DFT results

HSEsol predicts that cubic Pt2CuLi (space group Fm-3m) has a computed bandgap energy of 0.00 eV.

r2SCAN meta-GGA gives triclinic Na2TlBiI3Br3 (space group P1) a density ρ of 4.678 g/cm^3, a ⟨dNN⟩ of 2.992 Å, an a of 7.738 Å, a b-axis lattice constant of 7.830 Å, a c of 8.493 Å and an I–neighbour distance averaged over the 4 closest atoms of 3.235 Å.

DFT (PBEsol) gives orthorhombic ScZrIn (space group Cmcm) a DOS within ~0.4 eV of EF of 1.195 states/eV per atom.

r2SCAN+rVV10+SOC predicts that rhombohedral NaYIn2Br6 (space group R3) (+3.6% [0001]/[11-20] shear strain) has a computed smallest direct gap of 3.458 eV.

r2SCAN meta-GGA gives orthorhombic Sr2IrPtN2 (space group Pmmm) a heat of formation of -0.78 eV per atom.

r2SCAN meta-GGA predicts that ZrCoAl5 (space group P4/mmm) has an e-ph resistivity at 300 K (I ∥ ab) of 8.047 μΩ cm, a phonon contribution to the c-axis resistivity at 300 K of 14.64 μΩ cm, a λ of 0.197 and an average distance an electron travels between collisions at 300 K of 17.32 nm.

PET-OMat-S (machine-learned potential) gives CaLaRh2 (space group P4/mmm) a mean atomic volume of 21.8 A^3/atom.

HSE06 hybrid DFT gives MnCo2Sn (space group Fm-3m) (+1.5% uniaxial strain along [110]) a computed bandgap energy of 0.00 eV.